Al1 Sc1 (space group Pm-3m, cubic), nickel diffusing by the vacancy mechanism, substitutional on the Al site, paired with an Al vacancy, chemical potentials limited by the elemental phases or spontaneous vacancy formation, competing compounds neglected by RPBE on r2SCAN geometries (remark: the same calculation in r2SCAN missed its lab check; the whole cell distorts, so it may depend on the cell's size; diffusion in real samples may be far faster) -> Sc-rich activation energy for diffusion via equilibrium vacancies 2.33 eV, Al-rich activation energy for diffusion via equilibrium vacancies 3.20 eV
shorted FeCAP made of (001)-oriented Pca21 HfO2 and (0001)-oriented, zirconium-terminated ZrB2 electrodes, abrupt single-domain model, 8 cation planes across the film, AlB2-type ZrB2 lattice-matched to the film by strain, polarization (cubic fluorite reference) pointing toward higher plane numbers by r2SCAN+rVV10 (remark: not checked against measurements) -> average cation Bader charge in cation layer 7 2.54 e, average cation Bader charge in cation layer 8 1.92 e
an intermediate of the gas-phase ligand exchange Pt(CH3)2(cod) + SiH2Cl2 → PtH(CH3)(cod) + SiHCl2CH3, singlet, whose only reacting bonds are the old Pt-C and the new Pt-H; cod: 1,5-cyclooctadiene by r2SCAN-D4//ωB97X-D3(BJ) (remark: not checked against measurements) -> ΔH_298 with respect to the isolated reactants -18.3 kJ/mol
gas-phase dissociative ionization e⁻ + SeMePh → SePh⁺ + CH3 + 2 e⁻ by CCSD(T)//ωB97X-D3(BJ) (remark: not checked against measurements) -> thermodynamic energy threshold E_thr at 0 K 10.83 eV